{"formula": "C7H6ClNO", "sg": "#14", "xc": "HSE", "computed min. direct gap [eV]": 3.99, "computed E_g (with SOC) [eV]": 3.99}